Q: What does RPBE on r2SCAN geometries give for B_Ru in a-Ru80P20 (mean over sites) (remark: the same calculation in r2SCAN missed its lab check; a learned potential made the glass; some hops differ from the host atom's; sites were chosen for an easy hop of the host's atom)?
A: The activation energy of the vacancy hop relative to Ru's own (barrier difference less binding) is 0.08 eV.

Q: What does r2SCAN with semicore states give for an O atom (bonded to 2 In and 2 Ga at 1.88 to 2.65 Å) in amorphous indium-gallium oxide (1:5 In:Ga) (defect-free, quenched sample 5) (remark: such values missed their lab check; a learned potential made the glass)?
A: The quadrupole coupling C_Q of ¹⁷O is 2.44 MHz.